| crystal | symmetry | functional | CBM depth below vacuum (semi-local functional) [eV] | ionisation potential from a semi-local functional [eV] |
|---|---|---|---|---|
| chalcopyrite silver indium ditelluride(110) | - | r²SCAN+rVV10 | 4.47 | 5.15 |
| SnMg2SiP4(110) | I-4 | r²SCAN+rVV10 | 3.83 | 5.74 |